Calculated properties

1. CuBaSi (space group #187), Mn-on-Cu substitution, on 1 of 12 sublattice sites: HSE06 energy of substitution 0.00 eV
2. NiRb$_2$Sb$_2$ (space group #63), (100) surface plane, slab thickness = 7.3 Å: PBEsol calculated E$_g$^dir 0.515 eV
3. MgLaPt2Al2 (space group P-3m1), Cd substituting for Mg, 1 in 6: PBEsol energy of substitution 0.54 eV
4. Nb4Mo (space group I4/m), (110) surface, 10.3 Å film: LDA (remark: doubtful: it includes the strain energy of another functional's geometry) surface energy 2.92 J/m^2
5. Sr$_2$SbBr, (001)-oriented film, film thickness ~10 Å, {100}-oriented with respect to the parent cubic axes, P in place of the outermost Sb: HSE06 EA 2.03 eV
6. Heusler SnCo$_2$Mn, Li-on-Co substitution, with 12.5% lithium: PBEsol D(E) averaged from about 0.4 eV below to about 0.4 eV above E$_F$ 0.480 states/eV per atom, spin polarization near the Fermi level 27.35 %, cell spin magnetic moment 19.19 Bohr magnetons, highest spin magnetic moment among all atomic sites 3.185 Bohr magnetons
7. scheelite-type CrSrO$_4$, (001) surface plane, slab thickness = 9.2 Å: PBEsol surface energy 0.40 J/m^2
8. CuSr$_2$O$_3$ (space group #71): r²SCAN+SOC D(E) averaged from about 0.4 eV below to about 0.4 eV above E$_F$ 0.126 states/eV per atom
9. ordered Mg$_2$In$_{2.5}$Ga$_{0.5}$, (001)-oriented film, ~14 Å thick, indexed on the ordered crystal's axes: r2SCAN (remark: doubtful) D(E) averaged from about 0.2 eV below to about 0.2 eV above E$_F$ 0.365 states/eV per atom
10. ordered ZnS$_{0.5}$Te$_{0.5}$ (space group #160): SCAN+rVV10 calculated max. energy gap near E$_F$ 0.618 eV, calculated energy gap between occupied and unoccupied states 0.618 eV; vs lab value: ZnS0.5Te0.5 (alloy): band gap 2.36 eV
11. NaCsSe (space group #129), neutral Na monovacancy, pure-element reservoirs, 24-atom supercell: LAK (remark: doubtful: it includes the strain energy of another functional's geometry) E$_f$ 2.89 eV
12. Ni$_2$PtCo$_3$ (space group #156), (11$\bar{2}$0) surface plane, slab thickness = 5.1 Å: PBEsol surface energy 2.46 J/m^2
13. ordered GaP$_{0.5}$As$_{0.25}$Sb$_{0.25}$ (space group #17), Te-on-As substitution, on 1 of 4 sublattice sites: optB88-vdW (remark: doubtful: it includes the strain energy of another functional's geometry) energy of substitution 0.82 eV
14. Ni$_7$Pd$_3$ (space group #187): r2SCAN D(E) averaged from about 0.4 eV below to about 0.4 eV above E$_F$ 1.222 states/eV per atom, spin polarization near the Fermi level -62.67 %, highest spin magnetic moment among all atomic sites 0.914 Bohr magnetons
15. VTi3C3N (space group R3m): PBEsol formation energy -1.10 eV per atom
16. Zr$_2$N$_2$O (space group #12), (001) surface plane, slab thickness = 12.2 Å: PBEsol calculated bandgap 1.78 eV
17. MgSO$_4$ (space group #216): r2SCAN lattice parameter along the a axis 7.776 Å, mass density 1.700 g/cm^3, mean NN distance 1.534 Å, average bond length from S to its 4 closest atoms 1.460 Å; vs lab value: MgSO4 (orthorhombic): density 2.93 g/cm³ (observed density)
18. ordered GaAs$_{0.6}$Sb$_{0.4}$ (space group #119), (100) surface plane, slab thickness = 4.1 Å: r2SCAN ionisation energy 5.05 eV
19. ZnSnSeTe (space group #186), two-dimensional (2D) nanosheet, 2-layer stack: HSE06 (remark: doubtful) EA 5.44 eV
20. Cu$_2$CaO$_3$ (space group #59), Zr-on-Ca substitution, on 1 of 8 sublattice sites: SevenNet-0 (machine-learned potential) energy of substitution -1.93 eV
21. ordered AlP$_{0.875}$As$_{0.125}$ (space group #38), neutral native As interstitial, pure-element reservoirs, 32-atom supercell: LDA (remark: doubtful: it includes the strain energy of another functional's geometry) E$_f$ 3.26 eV
22. ordered Ga$_{0.2}$Al$_{0.8}$P$_{0.8}$As$_{0.2}$ (space group #8), (010) surface plane, slab thickness = 5.8 Å: r²SCAN+D4 calculated E$_g$^dir 0.872 eV
23. AuCuO$_2$ (space group #194), (10$\bar{1}$0) surface plane, slab thickness = 12.9 Å: r2SCAN D(E) averaged from about 0.2 eV below to about 0.2 eV above E$_F$ 0.382 states/eV per atom, spin polarization near the Fermi level -0.36 %, highest spin magnetic moment among all atomic sites 0.907 Bohr magnetons
24. Sn$_2$Ag$_2$Mg$_2$Sr (space group #166), neutral Mg-on-Sr antisite, pure-element reservoirs, 28-atom supercell: HSE06 (remark: doubtful: it includes the strain energy of another functional's geometry) E$_f$ 2.20 eV